Simulation summary

non-crystalline In-Ga oxide of metal composition In:Ga = 3:1, O atom (bonded to 3 In; 2.73 Å from the defect) at an O vacancy holding one H (charge -1; as H on metal; the missing O was bonded to 3 In and 1 Ga; nearest metals Ga at 1.7 Å, In at 1.9 Å, In at 2.4 Å, In at 2.5 Å and In at 3.6 Å) / DFT-r2SCAN (remark: not checked against measurements; a learned potential made the glass; it may ionize in a larger cell; metals trap two of the electrons, and in HSE06 such forms are almost never as stable as charge +1; without the cell's charged background, about 0.2 eV higher per unit of positive charge; with the core hole its sign may differ) / initial-state O 1s core-level binding energy shift relative to the O average in the defect-free film: -0.39 eV / initial-state O 1s core-level binding energy shift relative to the same atom in the defect-free structure: 0.01 eV
zinc-blende InP (space group F-43m), N on P's site next to P on In's site, charge 0, C3v symmetry, local vibrational mode: the 5th highest of 7 found about its light atoms, mostly of atoms other than the defect's N and P, in a phonon gap / DFT-r2SCAN (remark: its lab check passed, but had no case like this; further local modes may be missing) / harmonic vibrational frequency: 265 cm⁻¹
substitutional Pd on one Sc site 2.6 Å below the Sc-terminated ScSi(010) surface, unit-cell axes c < a < b / rev-vdW-DF2 / Δz of Pd from the topmost clean-surface atoms (positive outward): -2.98 Å / displacement Δr of Pd from its nominal lattice site: 0.49 Å / minimum Pd–Si interatomic distance: 2.46 Å / AIM atomic charge q_Pd: -0.66 e / maximum host-atom displacement: 0.16 Å
InF3(01-12) facet, reaction In(CF3COO)2* + F* + CF3COOH(g) → In(CF3COO)3* + HF(g) at a top In atom (originally bonded to 6 F), periodic surface cell, 1.17 nm² in area / rev-vdW-DF2//r2SCAN+rVV10 (remark: not checked against measurements; a state may be metastable) / ΔE_rxn for the ligand-uptake step: 0.46 eV
Ti2N (space group P42/mnm), Re migration by the vacancy mechanism, on Ti's site, paired with a vacancy of Ti / RPBE on r2SCAN geometries (remark: not checked against measurements) / solute–vacancy binding energy (positive = attractive): 0.34 eV
bare SnO2(110) in the rutile structure, ordered monolayer of the phosphonic acid C8H19O3P (R-PO(OH)2 → RPO3H* + H*, R = octyl, H* on a surface anion) / r2SCAN+rVV10 on rev-vdW-DF2 geometries (remark: this kind of calculation missed its lab check; sensitive to the slab's thickness; at one density or more, not every molecule is bonded to the surface; at one density or more, a proton has passed between the heads, so the equation gives their average form; at one density or more, protons moved, so the layer isn't quite the equation's product) / most stable coverage by energy per molecule (among 2.33, 3.11 and 4.66): 2.33 molecules/nm²
wurtzite ZnO (space group P63mc), Ga on Zn's site next to a vacancy of Zn, net spin 1 μB at charge 0 and 0 μB at charge -1 / DFT-r2SCAN (remark: such barriers missed their lab check, and real ones can be far lower) / electron capture barrier Eb (classical, CCD, initial charge state q = 0): 0.36 eV / Eb (Marcus), electron capture, q = 0: 0.46 eV / Eb (Marcus), hole capture, q = -1: 0.00 eV
reaction Ni(CH2CHCH2)Cp(g) + 2 SiH3Cl(g) → NiSi(s) + CpH(g) + CH3CHCH2(g) + SiCl2(g) + 2 H2(g) / ωB97M-V with measured sublimation enthalpies and rev-vdW-DF2's formation energy of the solid (remark: this method missed its lab check) / 298 K reaction enthalpy: -1.36 eV
Ru2Si (space group Pnma), free-standing wire, 0.61 nm across and running along [010],, 9 atoms per unit cell, composition Ru6Si3 / DFT-r2SCAN (remark: magnetic here, unlike the bulk, perhaps spuriously; a lower magnetic state may have been missed) / Fermi-level DOS per atom: 0.406 states/(eV atom)
an O vacancy near the interface of HfO2 on Si(001), 2.7 Å into the amorphous HfO2 from interface 1, the upper (001) face of Si against HfO2, total charge 0, reaction: the O vacancy + H2 → 2 H on its cations / HISS (remark: one path at one site in one model; the start was held apart, and is no minimum; the H2 is bound to the site; not checked against measurements) / energy of reaction (final minus initial state): -2.21 eV
zircon (ZrSiO4), Va_O-La_Zr associate, ground-state configuration in each charge state / DFT-r2SCAN (remark: the supercell may bias an open shell's anisotropy; not checked against measurements) / linear strain dependence of the formation energy under in-plane biaxial tension on (001), defect charge -2, Fermi level pinned at the valence band edge: -187 meV/% / minimum ∂E_form/∂ε over orientations, uniaxial tension along [100] with lateral relaxation, charge state -2, Fermi level at Ev: -129 meV/% / max ∂E_form/∂ε for [100] uniaxial stress, tension positive, maximum taken over orientations, charge state q = -2, εF = VBM: -50 meV/%
Si(110), with one H on each top Si atom, etch step H2O2(g) → H2O (near the surface, with no covalent bond to it) + O (on the site's own Si and its neighbour Si), with the surface's Si-Si parted (the first reaction of H2O2 near the Si-Si back bond of (*Si)(*SiH)SiF2; once the site has reacted with 1 HF), 1.25 nm² cell / r2SCAN+rVV10 / zero-point energy correction to the barrier relative to the adsorbed reactant: -0.03 eV / vibrational zero-point correction to the saddle-point energy relative to the infinitely separated reactants: 0.01 eV / ZPE correction to the reactant adsorption energy: 0.05 eV / zero-point energy correction to the reaction energy relative to the separated reactants: 0.05 eV
non-crystalline Ga-Zn oxide of metal composition Ga:Zn = 1:2, O atom (bonded to 4 Zn at 1.95 to 2.01 Å), undefected host, quenched structure no. 5 / LAK on r2SCAN geometries (remark: such values missed their lab check; a learned potential made the glass) / electric quadrupole coupling constant C_Q of the O-17 nucleus: 1.71 MHz
gaseous YEt2(NH2), name: amidodiethylyttrium / ωB97M-V without VV10//ωB97X-D3(BJ) (remark: not checked against measurements) / isotropic static electronic polarizability: 15.5 Å^3
AlH(N(CH3)2)* → AlH* + N(CH3)2* on the Al-terminated Ni2Al3(10-11) surface / harmonic transition-state theory on r2SCAN+rVV10//rev-vdW-DF2 (remark: the same calculation in rev-vdW-DF2 missed its lab check on barriers) / log₁₀ of the forward rate constant kf (s⁻¹) at 200 °C: 5.2 / log₁₀ of the forward rate constant kf (s⁻¹) at 300 °C: 6.6 / log₁₀ of the forward rate constant kf (s⁻¹) at 400 °C: 7.6 / log10 of the reverse rate constant in s⁻¹ at 300 °C, per site at unit coverages: 4.8
interstitial O in a non-crystalline In-Ga-Zn mixed oxide (In:Ga:Zn = 1:2:1 by moles of metal), at a site where it rests at charge 0 as a peroxide ion, with O bonded to Ga at 1.93 Å, Zn at 1.99 Å, and O bonded to Ga at 1.84 Å / HISS (remark: a learned potential made the glass; not checked against measurements, and a related check on crystals missed; a single hole may be bound too weakly; one site in one model) / effective U parameter (correlation energy): -0.85 eV
the reaction NH2NH* → NH2* + NH* on Ir(100) / RPBE//rev-vdW-DF2 / activation energy (Ea) relative to the adsorbed reactant state: 0.34 eV
[WOF4(H2O)](aq) + e⁻ ⇌ [WOF4(H2O)]⁻(aq) / ωB97M-V/SMD//B3LYP-D4 with no outer waters and a literature proton hydration energy (remark: this method missed its lab check; the method's mean absolute error on like measurements is 0.49 V) / standard electrode potential vs SHE: 0.15 V
CHCHCHCCH adsorbed on Co/Si-terminated CoSi2(110) / r2SCAN+rVV10//rev-vdW-DF2 (remark: the same calculation in rev-vdW-DF2 missed its lab check) / formation energy (reference species: CH4(g), H2(g)): 5.50 eV
non-crystalline In-Ga oxide of metal composition In:Ga = 1:2, O atom (bonded to 3 Ga at 1.84 to 1.90 Å), undefected host, quenched structure no. 4 / LAK on r2SCAN geometries (remark: such values missed their lab check; a learned potential made the glass) / electric quadrupole coupling constant C_Q of the O-17 nucleus: 4.84 MHz
Ge(001)-(2×1):H, reaction GeH4(g) + H* → GeH3* + H2(g) (exchange with a surface group; the molecule's Ge atom gives one of its own H atoms to the leaving group, and takes the surface's) at a surface Sn atom next to Ge, slab model with a 2.56 nm² lateral cell / r2SCAN+rVV10 (remark: the path's product lies well above the lowest) / product-state bond length of the newly formed Ge–Sn bond: 2.85 Å / product-state bond length of the newly formed Ge–H bond: 1.59 Å
baddeleyite-type hafnium(IV) oxide, Va_O-Ca_Hf associate, O site with Hf coordination number 3 and average bond distance 2.08 Å, supercell moment 0 μB for charge +2, 1 μB for charge +1, metastable atomic arrangement for charge +2 / HISS (remark: may be a broken-symmetry spin state; one charge is never the lowest (negative U); from an extrapolated curve; such values missed their lab check) / E_rel (q = +2, from the q = +1 geometry): 1.35 eV / Huang–Rhys factor S for relaxation in charge state +2 from the geometry of charge state +1: 43
aqueous cleavage of the Si-N bond of Si(OPO(OH)2)(OH)2-NHSiH3 (a cluster model of nitride in phosphoric acid) by HO2⁻ (keeping its O-O bond), 3 extra explicit H2O, [etchant] = 1 M, associative pathway / ωB97M-V/SMD//B3LYP-D4 (remark: this method missed its lab check) / electronic energy of the reactant complex relative to the isolated reactants: -161.8 kJ/mol / E_elec rel. to isolated reactants (TS1, Si-O formation, 2 × H transfer): -111.8 kJ/mol / ΔE_elec of the intermediate (adduct) vs. separated reactants: -158.3 kJ/mol / Eel(TS2, Si–N cleavage) − Eel(separated reactants): -137.5 kJ/mol / electronic energy of the product complex relative to the isolated reactants: -170.0 kJ/mol
Al8SbAs7 (space group F-43m), interstitial Mg, an ordered alloy, with the pure elements as reservoirs / DFT-HSE06 (remark: a lower state may be missing; not checked against measurements) / defect formation energy E^f for a mid-gap Fermi level: 1.10 eV / ground-state defect charge for EF − EV = Eg/2: 2 e / E_form at the VBM (q = +2): -0.57 eV